Calculated properties

1. Ag2AuNpCl8 (space group P-1): r2SCAN+rVV10 nearest neighbours (Au–Cl) 2.37 Å, nearest neighbours (Ag–Cl) 2.54 Å, nearest neighbours (Np–Cl) 2.58 Å
2. Ga3 La3 Zn8 (space group C2/m, no. 12): DFT (r2SCAN) bulk modulus 72 GPa
3. TaMo3BeB3 (space group Amm2): DFT (r2SCAN) permittivity at 633 nm (ε1) 1.9, permittivity at 633 nm (ε2) 19
4. Al1 Ga1 Ir1 Ru1 (space group Pmmm, no. 47): DFT (r2SCAN) quadrupole coupling size (Ga) 7.59 MHz, highest NQR line (Ga) 3.81 MHz, field gradient Vzz (Al) 0.38 ×10²¹ V/m², field gradient's asymmetry (Al) 0.80, quadrupole coupling size (Al) 1.33 MHz, highest NQR line (Al) 0.364 MHz
5. Co1 S1 Sn1 (space group Pmn2_1, no. 31): DFT (r2SCAN) states at the Fermi level per eV per atom of its element (Co 3d) 0.74, states at the Fermi level per eV per atom of its element (Sn 5s) 0.014, states at the Fermi level per eV per atom of its element (Sn 5p) 0.21, states at the Fermi level per eV per atom of its element (S 3p) 0.20
6. BiCuMgS3 (space group P21/m): DFT (r2SCAN) electrons per atom (filled shells, Bi 6s) 2.0, band centre from the valence band top (filled shells, Bi 6s) -11.32 eV, electrons per atom (filled shells, Bi 6p) 2.1, electrons per atom (filled shells, Cu 3d) 9.7, band centre from the valence band top (filled shells, Cu 3d) -2.43 eV, electrons per atom (filled shells, S 3p) 5.0
7. Fe2PtGe (space group P4/mmm): DFT (r2SCAN) width of hyperbolic range 0.00 eV, mean interband ε2 from 800 to 2500 nm 27
8. Nb1 Pt1 Ta6 (space group Amm2, no. 38): DFT (r2SCAN) states at Fermi level with spin-orbit coupling 0.82 per eV per atom, cohesive energy with spin-orbit coupling 7.27 eV/atom
9. Ag1 Nb1 Rb2 S4 (space group Fddd, no. 70): r2SCAN+rVV10 hole mass (along a) 0.90 m_e, hole mass (along b) 2.5 m_e, hole mass (along c) 6.1 m_e
10. Al9 Sc2 Zn1 (space group P4/mmm, no. 123): DFT (r2SCAN) permittivity at 633 nm (ε1) -17, permittivity at 633 nm (ε2) 39
11. In3 Ni2 Y3 (space group P-62m, no. 189): DFT (r2SCAN) permittivity at 633 nm (ε1) -3.1, permittivity at 633 nm (ε2) 16
12. O9 Se2 Ta2 (space group P2_1/c, no. 14): DFT (r2SCAN) elastic constant (C11) 112 GPa, elastic constant (C12) 42.7 GPa, elastic constant (C13) 41.4 GPa, elastic constant (C22) 94.6 GPa, elastic constant (C23) 51.0 GPa, elastic constant (C33) 113 GPa
13. Ca1 Cu2 Mg4 (space group Cmmm, no. 65): DFT (r2SCAN) states at the Fermi level 0.43 per eV per atom
14. Y3Pd2In2 (space group Cmmm): DFT (r2SCAN) (remark: metallic, and in good metals electrons carry most of the heat) bulk over shear modulus 2.37, longitudinal sound speed 4.04 km/s, transverse sound speed 2.10 km/s, mean sound speed 2.35 km/s, Debye temperature 243 K, minimum lattice thermal conductivity 0.55 W/(m K)
15. Fe3 Ir1 Nb2 (space group P6_3/mmc, no. 194): DFT (r2SCAN) resistivity times mean free path along worst axis 21.2 ×10⁻¹⁶ Ω m²
16. Mg1 Pt2 V1 (space group P4/mmm, no. 123): DFT (r2SCAN) nearest neighbours (V–Pt) 2.70 Å, nearest neighbours (Mg–Pt) 2.77 Å
17. C16H17BrO4 (space group P21): r2SCAN+rVV10 shifted to the HSE06 gap refractive index at 589 nm (along b) 1.65, refractive index at 589 nm (at 45° from a) 1.70, refractive index at 589 nm (at 18° from c) 1.80
18. Pd1 Rh2 Sn3 Y3 (space group P-62m, no. 189): DFT (r2SCAN) elastic constant (C11) 179 GPa, elastic constant (C12) 63.0 GPa, elastic constant (C13) 97.6 GPa, elastic constant (C33) 123 GPa, elastic constant (C44) 60.6 GPa
19. As1 K1 O5 Pu1 (space group C2/c, no. 15): DFT (r2SCAN) computed least direct gap 0.93 eV, computed band gap with spin-orbit coupling 0.80 eV
20. N2 O1 Sr1 W1 (space group Pmc2_1, no. 26): DFT (r2SCAN) energy above hull 30 meV/atom, cohesive energy 6.01 eV/atom, density 8.08 g/cm³, formation energy with spin-orbit coupling -1.563 eV/atom
21. MgZr3Pd12 (space group P4/mmm): DFT (r2SCAN) resistivity times mean free path along worst axis 45.6 ×10⁻¹⁶ Ω m²
22. Au2 Ge1 Mg8 (space group Immm, no. 71): DFT (r2SCAN) interband ε2 (0.5 eV) 58, interband ε2 (0.75 eV) 47, interband ε2 (1 eV) 37, interband ε2 (1.25 eV) 29, interband ε2 (1.5 eV) 22, interband ε2 (2 eV) 32
23. Bi2 Cu1 (space group C2/m, no. 12): r2SCAN+rVV10 interband ε2 (0.5 eV) 83, interband ε2 (0.75 eV) 73, interband ε2 (1 eV) 51, interband ε2 (1.25 eV) 42, interband ε2 (1.5 eV) 42, interband ε2 (2 eV) 31
24. Eu3Ga4Ge6 (space group C2/m): DFT (r2SCAN) computed band gap 0.00 eV
25. I2 O11 S2 (space group Pna2_1, no. 33): r2SCAN+rVV10 distance to the next valence band 0.00 eV
26. C8H10CoN4O6S2 (space group P-1, no. 2): hybrid DFT (HSE06) computed least direct gap 3.79 eV
27. N1 Nb1 Ti2 (space group R-3m, no. 166): DFT (r2SCAN) states at the Fermi level 0.74 per eV per atom
28. Ca5 Cd1 O6 (space group C2/m, no. 12): r2SCAN + SOC valence spin splitting 0.00 meV, valence spin splitting coefficient α 0.00 eV Å, conduction spin splitting 0.00 meV, conduction spin splitting coefficient α 0.00 eV Å
29. Cl2 Cs2 I4 Nb1 (space group I4/mmm, no. 139): r2SCAN+rVV10 volume 39.0 Å³/atom
30. Hf1 Si1 V1 (space group I4/mmm, no. 139): DFT (r2SCAN) computed band gap 0.00 eV
31. B4 H20 Mg1 N4 Na2 (space group I4_1/a, no. 88): DFT (r2SCAN) elastic constant (C11) 23.6 GPa, elastic constant (C12) 12.5 GPa, elastic constant (C13) 12.4 GPa, elastic constant (C33) 35.7 GPa, elastic constant (C44) 4.9 GPa, elastic constant (C66) 9.7 GPa
32. Bi2 Ti5 (space group C2/m, no. 12): DFT (r2SCAN) (remark: metallic, and in good metals electrons carry most of the heat) bulk over shear modulus 1.80, longitudinal sound speed 4.75 km/s, transverse sound speed 2.68 km/s, mean sound speed 2.98 km/s, Debye temperature 333 K, minimum lattice thermal conductivity 0.79 W/(m K)